A neutral Zn-on-Hg antisite defect (Zn_Hg) in ZnHgCd2S4 [I-4] (32-atom cell, from the pure elements) was studied in LDA (remark: doubtful: it includes the strain energy of another functional's geometry), where its E_form equals -0.93 eV.
Ga3AlRh8Fe2Ag2 [I4/mmm] was studied in HSE06, where its DOS within ~0.4 eV of E_F equals 0.245 states/eV per atom, its spin polarization near the Fermi level equals -28.96 % and its maximum spin magnetic moment on a single atom equals 3.685 Bohr magnetons.
Within PBEsol, ZnTi2O [Cmcm] is found to have an average volume per atom of 12.3 Å3/atom.
Within r2SCAN, the (110) surface plane of ZnCoIrZr [F-43m] (4.3 Å film) is found to have a mean NN distance of 2.464 Å, a vertical distance between the film's topmost and bottommost nuclei of 2.511 Å and a shortest interatomic contact of 2.374 Å.
Neutral interstitial La (La_i) in Lu3Y2LaO9 [Cm] (30-atom cell) was studied in HSE06, where its calculated widest band gap in the vicinity of the Fermi level equals 3.271 eV and its calculated HOMO-LUMO gap equals 0.000 eV.
Within PBEsol, a free-standing 2D crystal of In4S5Br (far pair) (remark: doubtful) is found to have an ionization potential of 4.57 eV.
NaRb2P [P63/mmc] was studied in PET-OMAD-S (machine-learned potential), where its lowest zone-centre optic mode frequency (negative when imaginary) equals 52.97 cm-1.
Within HSE06, a neutral missing In atom (v_In) (site 3 of 4) in In4N3As [P3m1] (32-atom cell, from the pure elements) (remark: doubtful: it includes the strain energy of another functional's geometry) is found to have an E_form of 0.44 eV.